crystal & space group & system & method & calculated bandgap [eV] \\
\hline
CsRb$_{2}$Au$_{3}$As$_{2}$ & R-3m & - & GGA-PBEsol & 1.10 \\
TiFeNiAl & F-43m & +4.5% biaxial strain in the (001) plane & LDA & 0.00 \\
Pb$_{4}$MgS$_{5}$ & R-3m & - & TASK & 1.34 \\
CN & Pnnm & +1% uniaxial strain along [010] & optB88-vdW & 3.88 \\